DFT results

The (105) facet of Ca₃Ni₄Si₄ (calcium nickel silicide) (#71) (no spin) was studied in PBEsol, where its specific surface energy equals 1.26 J m⁻².
The (110) facet of lutetium metaphosphate (#9) was studied in r2SCAN, where its specific surface energy equals 0.99 J m⁻².
The (100) surface of OsSn (P213) was studied in r2SCAN (remark: may be polar), where its specific surface energy equals 1.05 J m⁻².
The (601) facet of Tc-Pd-Pt compound Tc₂PdPt₈ (#12) was studied in r2SCAN, where its specific surface energy equals 2.17 J m⁻².